Calculated properties

According to r2SCAN+U, Cu3Mo2O8(OH)2 (P-1) has a Cu 3d orbital occupancy per atom of 9.1, a VBM-referenced center of mass of the occupied Cu 3d partial DOS of -3.03 eV, a Mo 4d orbital occupancy per atom of 3.4, a VBM-referenced center of mass of the occupied Mo 4d partial DOS of -3.92 eV, an O 2p orbital occupancy per atom of 4.9 and a VBM-referenced center of mass of the occupied O 2p partial DOS of -2.65 eV. At the r2SCAN level, SrZr5N7 (#63) shows an absorptive part of the interband relative permittivity at 3 eV of 4.2 and an absorptive part of the interband relative permittivity at 5 eV of 8.5. According to r2SCAN, the Mössbauer hyperfine parameters of 119Sn in LaCdSnH (#129) has a Sn isomer shift relative to CaSnO3 or SnO2 of 1.94 mm/s, a Sn Mössbauer ΔEQ of -0.57 mm/s, a tin electric field gradient (Vzz) of 6.88 ×10²¹ V/m² and a Sn-site field-gradient asymmetry parameter of 0.00. According to r2SCAN, YNb2Fe2 (#139) has a reflectivity for light of wavelength 450 nm of 56 %, a reflectivity for light of wavelength 550 nm of 56 %, a reflectivity for light of wavelength 633 nm of 54 % and a reflectivity for light of wavelength 650 nm of 54 %. At the r2SCAN shifted to the HSE06 gap level, Na3In(PO4)2 (#14) shows a refractive index at 589 nm for light polarized at 54° to a of 1.62, a refractive index n along [010] at λ = 589 nm of 1.63 and a refractive index at 20° from [001] at a wavelength of 589 nm of 1.63. According to r2SCAN+rVV10, YAg3Sc2Te6 (#12) has an energy above hull (E_hull) of 65 meV atom⁻¹, a cohesive energy of the solid of 4.03 eV/atom, a mass density of 6.45 g/cm3 and a formation enthalpy with spin-orbit coupling of -0.908 eV/atom. According to r2SCAN, MnPd4Au7 (P-1) has a stiffness matrix element C11 of 217 GPa, a stiffness matrix element C12 of 133 GPa, a stiffness matrix element C13 of 123 GPa, a stiffness matrix element C22 of 216 GPa, a stiffness matrix element C23 of 128 GPa and a stiffness matrix element C33 of 236 GPa. At the r2SCAN level, Fe2CoPt6 (#69) shows a bulk modulus B of 234 GPa. According to r2SCAN, WRu2Ir (#40) has a density of states at the Fermi level with spin-orbit coupling of 0.63 per eV per atom and an E_coh with spin-orbit coupling of 6.77 eV/atom. At the r2SCAN level, La2IrPd3In2 (#156) shows an absorptive part of the interband relative permittivity at 0.5 eV of 101, an absorptive part of the interband relative permittivity at 0.75 eV of 51, an absorptive part of the interband relative permittivity at 1 eV of 29, an absorptive part of the interband relative permittivity at 1.25 eV of 20, an absorptive part of the interband relative permittivity at 1.5 eV of 17 and an absorptive part of the interband relative permittivity at 2 eV of 11. According to r2SCAN, Sc6PtSb2 (#189) has a ħω_p (intraband, unscreened) of 2.18 eV, a smallest eigenvalue of the unscreened plasma frequency tensor of 1.49 eV, an energy of the lowest plasmon mode of 14.49 eV, a localized surface plasmon resonance quality factor −ε1/ε2 at 633 nm of 0.00, a solar absorptance αs (opaque) of 51 % and a visible light transmittance of a 10 nm film of 40 %. According to r2SCAN+U+rVV10 shifted to the HSE06 gap, KLiVCl6 (#5) has a calculated absorption onset energy minus bandgap of 0.05 eV, a direct absorption edge (α = 10 μm⁻¹) of 3.07 eV, a direct absorption coefficient at 589 nm of 0.00 per μm and a maximum theoretical PV efficiency for a 0.5-micrometer-thick absorber (direct absorption only) of 11.3 %.